The reaction O-Zr(C5H5)(NMe2)2* + H2O → O-Zr(C5H5)(NMe2)(OH)* + HNMe2 (co-reactant's ligand exchange; following O-H* + ZrCp(NMe2)3 → O-Zr(C5H5)(NMe2)2* + HNMe2; the grafted Zr is bonded to two O and one OH of the surface) on hydroxylated monoclinic-phase ZrO2(001) at 7.5 bridging OH per nm² (1.07 nm² surface cell) was studied in transition-state theory on rev-vdW-DF2//r²SCAN+rVV10 (remark: r2SCAN+rVV10 missed its lab check on barriers; a higher saddle may lie on the way; the barrier may be largely the molecule's release from another site), where its log10(r/s⁻¹) per free site from the gas at 1 Torr and 100 °C equals 0.6, its log10(r/s⁻¹) per free site from the gas at 1 Torr and 200 °C equals 0.9, its log10(r/s⁻¹) per free site from the gas at 1 Torr and 300 °C equals 1.1, its log10(r/s⁻¹) per free site from the gas at 1 Torr and 400 °C equals 1.2, its base-10 logarithm of the forward reaction rate constant (s⁻¹) from the adsorbed complex at 100 °C equals 1.5 and its base-10 logarithm of the forward reaction rate constant (s⁻¹) from the adsorbed complex at 200 °C equals 3.9.